Calculations on the Si(Ga) defect in tetragonal Au-Zn-Ga compound AuZn4Ga (P4/mmm) (1/4 substitution) with r2SCAN-L yield a density of electronic states g(E) within roughly 0.4 eV on either side of the Fermi level of 0.254 states/eV per atom. Calculations on tetragonal Sc-Ru-Ag compound Sc4RuAg3 (P4/mmm) with DFT-PBEsol yield a density of electronic states g(E) within roughly 0.4 eV on either side of the Fermi level of 0.803 states/eV per atom. With DFT-r2SCAN, we obtain for Hg substituting for Ga in Sc2Ag3Ga2 (C2/m) (1 in 8) a density of electronic states g(E) within roughly 0.4 eV on either side of the Fermi level of 0.537 states/eV per atom. With DFT-PBEsol, we obtain for the Pt(Pd) defect in tetragonal Pd-Au-Cu compound Pd2AuCu3 (P4/mmm) (1/8 substitution) a density of electronic states g(E) within roughly 0.4 eV on either side of the Fermi level of 0.389 states/eV per atom. Calculations on the Hf(Y) defect in monoclinic yttrium aluminum silicide Y2Al3Si2 (C2/m) (1/8 substitution) with HISS yield a density of electronic states g(E) within roughly 0.4 eV on either side of the Fermi level of 0.215 states/eV per atom. Calculations on tetragonal Pt-Pd-Cu compound PtPd4Cu4 (I4/mmm) with DFT-r2SCAN yield a density of electronic states g(E) within roughly 0.4 eV on either side of the Fermi level of 0.864 states/eV per atom. With DFT (LDA), we obtain for the Co(Al)^0 defect (next to 6 Al, 4 Cu and 1 Rh) in trigonal Rh-Co-Cu-Al compound RhCoCu2Al6 (P3m1) (30-atom supercell) a density of electronic states g(E) within roughly 0.4 eV on either side of the Fermi level of 0.477 states/eV per atom, an electron spin polarization in an energy window around EF of -12.94 %, a net spin magnetization integrated over the cell of 1.497 μ_B and a highest spin moment of any atom of 1.248 μ_B. Calculations on monoclinic Sc4SbBi3 (P2/c) with DFT-PBEsol yield a density of electronic states g(E) within roughly 0.4 eV on either side of the Fermi level of 0.222 states/eV per atom.